DFT results

Compound	Symmetry	Theory	Volume [Å³ per atom]
Sb8 Te3	R3̄m	r²SCAN+rVV10	32
Ge2 Li1 N3	Imm2	r²SCAN+rVV10	11